Simulation summary

formula & symmetry & case & functional & remark & result \\
\hline
SiO2(101) (α-cristobalite, single SiOH: 4.9 nm⁻²) & - & C atom (in C8H19HfN2; bonded to 2 H, N and C; one of 3 alike) of the adsorbed product of the step O-Hf(NEt2)3* → O-Hf(NEt2)(NEtCHMe)* + HNEt2 (earlier: Hf(NEt2)4 binds at O-H and loses NEt2 as HNEt2), coverage 0.61 per nm² & r2SCAN ΔSCF on r2SCAN+rVV10 geometries & its lab check passed, but had no case like this; the product may have lower forms & C 1s core-electron binding energy (CEBE) from the adsorbate-free substrate's vacuum level on a scale anchored to one measured line 290.61 eV \\
monoclinic ZrO2 of space group P21/c doped with Ga at a 6.25% cation-site fraction and F at a 3.12% anion-site fraction & - & stress-free, one quasi-random Zr30Ga2O62F2 cell & r2SCAN+rVV10 & - & effective CN of Ga 5.6; average bond length lav of Ga 1.998 Å; effective CN of Zr 6.6; average bond length lav of Zr 2.136 Å; effective CN of O 3.4; average bond length lav of O 2.127 Å \\
reaction NiCp2(g) + 4 SiH3Cl(g) → NiSi2(s) + 2 CpH(g) + 2 SiCl2(g) + 5 H2(g) & - & - & r2SCAN+rVV10//rev-vdW-DF2 & this method missed its lab check, putting depositions too far uphill & ZPE-uncorrected reaction energy (electronic energies only) 1.36 eV; ΔG at 200 °C with each gas at 1 bar -1.06 eV; ΔG at 300 °C with each gas at 1 bar -1.54 eV; ΔG at 400 °C with each gas at 1 bar -2.01 eV \\
gaseous Mo(NtBu) & - & name: (tert-butylimido)molybdenum & ωB97M-V//ωB97X-D3(BJ) & - & Mo 5s character of the added electron's orbital in the geometry-optimised anion 84 %; Mo 4d character of the added electron's orbital in the geometry-optimised anion 10 %; residual weight of the relaxed anion's extra-electron orbital after projecting out the occupied free-atom shells 5 %; root-mean-square (RMS) radius of the orbital occupied by the extra electron in the geometry-optimized anion 2.5 Å \\
B-doped rocksalt Ga0.75Sc0.25N with 12.5% of the cation sites substituted & - & stress-free, one quasi-random Ga30Sc12B6N48 cell & r²SCAN & not checked against measurements & unit-cell parameter a 4.330 Å \\
(0 0 1)-oriented monoclinic AlCu surface & #12 & outer planes as cut: Cu/Cu/Al/Al at depths of 0.0/0.1/1.3/1.5 Å, axes: 12.1 × 4.1 × 6.9 Å & rev-vdW-DF2 & not checked against measurements & electron work function 4.6 eV \\
the aqueous cleavage of the Si-Ge bond of SiH2(GeH3)-GeH3 (a cluster model of SiGe) by HF with acetic acid & - & 3 further explicit waters, etchant at 1 mol/L, its parts already together, associative path & ωB97M-V/SMD//B3LYP-D4 & this method missed its lab check & electronic energy of the product complex relative to the isolated reactants -87.9 kJ mol⁻¹ \\
Lu-substituted wurtzite GaN (4.17% cation-site substitution) & - & stress-free, one quasi-random Ga46Lu2N48 cell & r2SCAN+rVV10 & - & density 6.363 g/cm³; effective polar phonon frequency for E ⊥ c 551 cm^-1; effective frequency of polar phonons polarized along c 524 cm^-1 \\
Ti(OH)3 + OH⁺ product channel in the gas-phase dissociation of Ti(OH)4⁺ & - & - & ωB97M-V//ωB97X-D3(BJ) & not checked against measurements & energy change on dissociation at 0 K 6.96 eV \\
cubic Ga12Lu4Pd & #229 & r2SCAN structure & r²SCAN & - & G/A (ballistic) across (001) 0.258 ×10¹⁵ S/m²; G/A (ballistic) across (110) 0.258 ×10¹⁵ S/m²; G/A (ballistic) across (111) 0.264 ×10¹⁵ S/m² \\
bare amorphous InGaZnO4 & - & surface Zn atom (bonded to 3 O, and to O of the adsorbate; 1.5 Å below the adsorbate-free surface's top heavy atom) beside reacted H2O2 (split into HO2 (on Zn) and H (on O)), coverage 0.86 per nm² & HSE06 ΔSCF on r2SCAN+rVV10 geometries & its lab check passed, but had no case like this; one small patch, and a learned potential made the glass; its calibration, in a metal, may not carry over; other products may be lower & Zn 2p3/2 core-electron binding energy (CEBE) from the adsorbate-free substrate's vacuum level on a scale anchored to one measured line 1027.40 eV \\
H_i in a-In-Ga-O (In:Ga = 3:1) & - & Fermi level at the conduction band minimum, against ½H2 & r²SCAN & a learned potential made the glass; the activation energy is too high, to judge by measurements & standard deviation across samples of the minimum formation energy plus long-range diffusion barrier, charge +1 0.10 eV \\
a-In–Ga–Zn–O with cation ratio In:Ga:Zn = 2:2:1 & - & O atom (neighbours Zn at 1.96 Å (which has 4 O), In at 2.04 Å (6 O), In at 2.23 Å (5 O); 2.63 Å from the defect) at interstitial H (charge -1; as H on metal; nearest metals In at 1.8 Å, In at 2.1 Å, Ga at 3.3 Å, Zn at 3.4 Å and In at 3.6 Å) & HSE06 ΔSCF on r2SCAN geometries & not checked against measurements; a learned potential made the glass; usually not the lowest form at this charge; without the cell's charged background, about 0.2 eV higher per unit of positive charge & ΔBE(O 1s) relative to the O mean in the defect-free film -0.98 eV \\
orthorhombic NbRh & #51 & r2SCAN structure, axes b < c < a & LAK & - & G/A (ballistic) across (111) 1.02 ×10¹⁵ S/m² \\
the gas-phase dissociation SnCl3Br → SnCl2Br + Cl & - & - & ωB97M-V//ωB97X-D3(BJ) & not checked against measurements & dissociation energy at 0 K 3.53 eV \\
hexagonal AlCTa2 & #194 & tungsten substitutional on tantalum & RPBE on r2SCAN geometries & not checked against measurements & solution energy of W relative to bulk W and bulk Ta 1.06 eV \\
O vacancy in an m-HfO2(001) stack contacted on both sides by Ti3AlC(001) electrodes & - & 4.9 Å from the electrode's outer plane at interface 1, in the monoclinic HfO2, at a site bonded to 3 Hf, 7.5×10¹³ per cm² & HSE & one site in one model; includes a false magnetism of the electrode; not checked against measurements & defect formation energy at the electrode Fermi level, referenced to O2 molecules 6.51 eV; gettering energy of this site's O into interior interstitial sites of the electrode (negative = favorable) 2.52 eV; E_scav(O), this site → pre-existing V_C in the electrode (negative = exothermic) 1.24 eV; ΔE(O: this site → nearer interface), negative if favorable 1.15 eV \\
MnP-type nickel monosilicide & #62 & defect pair of a cobalt substitutional on nickel and a nickel vacancy, in the lowest form on its migration path & GGA-PBEsol & a rival form or path lies close; not checked against measurements & lowest eigenvalue of the elastic dipole tensor (positive for lattice expansion) -8.3 eV; second-largest principal component of the elastic dipole tensor (positive if the defect expands the lattice) -6.3 eV; largest principal value of the elastic dipole tensor (positive for lattice expansion) -4.8 eV \\
amorphous In-Ga-Zn oxide (In:Ga:Zn = 2:3:1) & - & O atom (bonded to 3 Ga; 3.44 Å from the defect) at interstitial H (charge -1; as a hydroxyl; nearest metals Zn at 2.5 Å, Ga at 2.5 Å, Ga at 2.6 Å, Ga at 2.8 Å and Ga at 3.2 Å) & HSE06 on r2SCAN geometries & such values missed their lab check; a learned potential made the glass; metals trap two of the electrons, and in HSE06 such forms are almost never as stable as charge +1 & oxygen-17 quadrupolar coupling C_Q 6.46 MHz \\
atomic H on NH-precovered Rh(111) (6.0 NH/nm²) & - & 1.01 nm² cell & RPBE//rev-vdW-DF2 & the same calculation in rev-vdW-DF2 missed its lab check on clean surfaces & formation energy with H2(g) as the reference state -0.26 eV; ΔE_ads relative to the clean surface (positive = weaker adsorption) 0.11 eV \\
an O vacancy in amorphous In-Zn oxide (In:Zn = 1:3) & - & 153-atom sample no. 2 & r²SCAN & a learned potential made the glass; not checked against measurements & minimax barrier for long-range diffusion starting at the lowest-energy site, charge state +2 1.44 eV \\
the gas-phase reaction TaCl4(NMe2) → TaCl3(NMe2) + Cl & - & - & a collision-limit estimate on r2SCAN-D4//PBE0-D3(BJ) & not checked against measurements & upper-bound log10 k(p→∞) at 200 °C, with k in s⁻¹ -24.4; upper-bound log10 k(p→∞) at 300 °C, with k in s⁻¹ -17.2; upper-bound log10 k(p→∞) at 400 °C, with k in s⁻¹ -12.2 \\
initially bare Si(100), with buckled dimers (p(2×2)), then modified (added HCl: 5.1 per nm²) & - & recoil ejection of SiHCl from the surface, kick along the outward normal to the group SiHCl as a whole, which has 2 Si-Si bonds to the surface and whose Si lies 1.93 Å below the highest atom, 1.18 nm² cell at 0 K & r2SCAN molecular dynamics & not checked against measurements & outward E_kin of SiHCl after escape (estimate for 6.046 eV recoil) 0.03 eV; outward E_kin of SiHCl after escape (estimate for 6.379 eV recoil) 0.40 eV \\
a single Mo adatom at an A step (with a square microfacet) of Cu(111) & - & - & r2SCAN+rVV10 & the adatom is metastable, as it's lower once it enters or rearranges the surface & nearest-neighbour distance to Cu at the foot of the step 2.58 Å; AIM atomic charge at the step's foot 0.46 e; absolute Hirshfeld spin moment at the foot of the step 3.64 μ_B \\
tetragonal (P42/nmc) Hf0.5Zr0.5O2 with Mg on 3.12% of the cation sites, compensating vacancies on 1.56% of the O sites and uncompensated vacancies on 3.12% of the O sites & - & stress-free, one quasi-random Zr16Hf15MgO61 cell & r2SCAN+rVV10 & not checked against measurements; the tetragonal cell is distorted, and is tetragonal only on average & shortest axis of the pseudocubic unit cell 5.069 Å; middle pseudocubic lattice parameter 5.080 Å; longest pseudocubic lattice constant 5.154 Å \\
β-silicon nitride & #176 & iron at an interstitial site, charge -2, spin 1, about Cs symmetry, nucleus: Si with 4 N at 1.80 to 1.82 Å and 1 Fe at 2.42 Å, 2.42 Å from the atom with the most spin & DD-PBE0 on HSE06 geometries & - & Voronoi spin population of the atom -0.071 electrons \\
clean (110) surface of tungsten & - & reaction MoCl5 → MoCl4* + Cl* at a full inhibitor layer of (dimethylamino)trimethylsilane (bound by SiMe3(NMe2) → SiC5H14N* + ½ H2; 2.0 per nm²), 1.48 nm² cell & r2SCAN+rVV10 & not checked against measurements; from a constrained structure, not a true saddle; the inhibitors move aside, over an unknown barrier & TS energy relative to separated reactants -5.63 eV; transition-state energy relative to the adsorbed state 0.21 eV; shift of the transition-state energy by the inhibitor, inhibited less uninhibited surface, each at its best site 1.13 eV \\
Al substituting for Si at the coincidence interface of C54 TiSi2(001) with Si-terminated 3C-SiC(111) & - & one solute atom per 0.59 nm², matched at 3:7 surface cells, rotated by 10.7°, SiC strained by 1.6% and 1%, with a the shortest axis and c the longest & RPBE & not checked against measurements; an idealized interface, with no sites tried inside the SiC & E_seg,min (from a substitutional site in bulk TiSi2, negative if bound) -0.80 eV \\
loss of one H atom from adsorbed CH3C(CH2)CHC(CH3)CH2O to the Ru(0001) surface, leaving CH3C(CH)CHC(CH3)CH2O* and H* & - & - & rev-vdW-DF2 & not checked against measurements & reaction energy for separately adsorbed reactants and products -0.53 eV \\
F on Se's site in free-standing monolayer GaSe & - & - & dielectric-dependent range-separated hybrid r2SCAN & such values missed their lab check & (+/0) CTL above the VBM 1.88 eV; (+/0) CTL below the CBM 1.86 eV; defect level ε(+1/0) with respect to the vacuum level -4.91 eV; (0/−) CTL above the VBM 2.36 eV; (0/−) CTL below the CBM 1.38 eV; defect level ε(0/-1) with respect to the vacuum level -4.44 eV \\
amorphous In-Zn oxide (In:Zn = 5:1) & - & O atom (neighbours In at 2.16 Å (which has 6 O), In at 2.17 Å (5 O), In at 2.30 Å (5 O), In at 2.34 Å (6 O); 3.08 Å from the defect) at an O vacancy (charge +1; the missing O was bonded to 1 In and 2 Zn; nearest metals Zn at 1.8 Å, In at 2.0 Å, Zn at 2.3 Å, In at 3.1 Å and In at 3.6 Å) & LAK on r2SCAN geometries & not checked against measurements; a learned potential made the glass; it may ionize in a larger cell; this form is never the stable one in HSE06 & A_iso(¹⁷O) -50.4 MHz; principal ¹⁷O HFCC (smallest in magnitude) -42.9 MHz; principal ¹⁷O HFCC (middle in magnitude) -43.1 MHz; largest-magnitude principal value of the ¹⁷O hyperfine tensor -65.1 MHz \\
cubic AlPt & #198 & unsupported 1.03-nm-thick nanosheet with (110) faces, made, 18 atomic layers, both faces Al-terminated and cut 0.65 Å above the next Al/Pt layer & PBEsol on rescaled r2SCAN geometries & not checked against measurements & E − E_bulk per atom at 0 K 0.346 eV atom⁻¹; (E − E_bulk)/A at 0 K (A the nominal surface area) 1.98 J/m2 \\